DFT results

formula  space group  system  functional  remark  result
(010) ordered W0.5Mo0.5Si2 surface  Cmmm  15.7 Å thick film  optB88-vdW  -  density of states within about 0.2 eV of the Fermi energy 0.281 states/eV per atom
(110) Al2CuIr surface  Cmme  4.3 Å thick film  r²SCAN  -  density of states within about 0.2 eV of the Fermi energy 0.541 states/eV per atom
(001) CoRu3 surface  C2/m  4.6 Å thick film  DFT-LDA  -  density of states within about 0.2 eV of the Fermi energy 1.539 states/eV per atom
RhCo  -  (001) film, about 8 Å thick ({10-11} on the underlying hexagonal axes), with Pt for the outermost Co  r²SCAN  -  density of states within about 0.2 eV of the Fermi energy 1.010 states/eV per atom; spin polarisation near the Fermi level -16.88 %; maximum spin magnetic moment on a single atom 2.245 μ_B
VTa2C3  I4/mmm  -  WC  -  density of states within about 0.2 eV of the Fermi energy 0.395 states/eV per atom
Pd2Si  P-62m  (10-10) surface, 11.2 Å film  GGA-PBE  -  density of states within about 0.2 eV of the Fermi energy 0.269 states/eV per atom
SrCu2Sb2  P4/nmm  -  GGA-PBE  -  density of states within about 0.2 eV of the Fermi energy 0.326 states/eV per atom
rocksalt TiC  Fm-3m  -  r2SCAN+rVV10  -  density of states within about 0.2 eV of the Fermi energy 0.128 states/eV per atom
(010) NbTiGe2 surface  Cmmm  4.7 Å thick film  RPBE  -  density of states within about 0.2 eV of the Fermi energy 0.663 states/eV per atom
CuClBr  Cm  two-dimensional structure, 2 layers thick  DFT-LDA  -  density of states within about 0.2 eV of the Fermi energy 0.737 states/eV per atom
(101) Zr2Si surface  I4/mcm  10.3 Å thick film  GGA-PBE  -  density of states within about 0.2 eV of the Fermi energy 0.783 states/eV per atom
ordered PtGe0.5Si0.5  P21/m  -  GGA-PBE  -  density of states within about 0.2 eV of the Fermi energy 0.247 states/eV per atom
CuY  -  (110)-cut slab, approx. thickness 7 Å, Zn instead of the outermost Y  GGA-PBE  -  density of states within about 0.2 eV of the Fermi energy 0.624 states/eV per atom
BiGaMg4  R-3m  -  GGA-PBE  -  density of states within about 0.2 eV of the Fermi energy 0.162 states/eV per atom
(001) FeS surface  Pnma  5.6 Å thick film  WC  doubtful  density of states within about 0.2 eV of the Fermi energy 0.537 states/eV per atom
AlAg  R-3m  -  WC  -  density of states within about 0.2 eV of the Fermi energy 0.347 states/eV per atom
CuNi2Co  Pmm2  -  GGA-PBEsol  -  density of states within about 0.2 eV of the Fermi energy 1.133 states/eV per atom; average v_F 2.485 10⁵ m/s; spin polarisation near the Fermi level -69.50 %; maximum spin magnetic moment on a single atom 1.669 μ_B
(001) Ti2ZrN3 surface  Immm  13.8 Å thick film  r²SCAN  -  density of states within about 0.2 eV of the Fermi energy 0.368 states/eV per atom
AlMoTi2  Fm-3m  -  GGA-PBE  -  density of states within about 0.2 eV of the Fermi energy 0.702 states/eV per atom; average v_F 3.205 10⁵ m/s
(11-20) ZnCo3Si5 surface  P3m1  3.8 Å thick film  GGA-PBE  -  density of states within about 0.2 eV of the Fermi energy 0.703 states/eV per atom
CoSi2  -  (110)-cut slab, approx. thickness 8 Å, Ti instead of the outermost Si  GGA-PBEsol  -  density of states within about 0.2 eV of the Fermi energy 0.753 states/eV per atom
(110) VTa2 surface  I4/mmm  6.7 Å thick film  GGA-PBEsol  -  density of states within about 0.2 eV of the Fermi energy 1.304 states/eV per atom
SnZrS2Se2  P2/m  two-dimensional structure, 3 layers thick  PBE+D3(BJ)  doubtful  density of states within about 0.2 eV of the Fermi energy 0.150 states/eV per atom
(110) rocksalt HfC surface  -  6.5 Å thick film  GGA-PBEsol  -  density of states within about 0.2 eV of the Fermi energy 0.281 states/eV per atom
(100) ordered Hf0.5Ti0.5Ge0.5Si1.5 surface  C2  8.6 Å thick film  GGA-PBEsol  -  density of states within about 0.2 eV of the Fermi energy 0.463 states/eV per atom
Mo3Ta2  Fmmm  -  LDA (VWN)  -  density of states within about 0.2 eV of the Fermi energy 0.574 states/eV per atom
(110) CoMnTi2 surface  P4/mmm  8.4 Å thick film  RPBE  -  density of states within about 0.2 eV of the Fermi energy 0.783 states/eV per atom; spin polarisation near the Fermi level -35.16 %; maximum spin magnetic moment on a single atom 2.439 μ_B
MoReS3Se  Pm  sheet, 1 layer  rev-vdW-DF2  -  density of states within about 0.2 eV of the Fermi energy 0.559 states/eV per atom
NiGdSi  P4/nmm  -  GGA-PBEsol  -  density of states within about 0.2 eV of the Fermi energy 0.813 states/eV per atom; spin polarisation near the Fermi level 13.33 %; maximum spin magnetic moment on a single atom 6.900 μ_B
(0001) Co2Fe surface  P-3m1  6.2 Å thick film  GGA-PBE  -  density of states within about 0.2 eV of the Fermi energy 1.125 states/eV per atom; spin polarisation near the Fermi level -71.28 %; maximum spin magnetic moment on a single atom 2.557 μ_B
(11-20) θ-TaN surface  P-6m2  13.3 Å thick film  GGA-PBE  -  density of states within about 0.2 eV of the Fermi energy 0.383 states/eV per atom
WGeSi  I4mm  (110) surface, 9.2 Å film  GGA-PBEsol  -  density of states within about 0.2 eV of the Fermi energy 0.587 states/eV per atom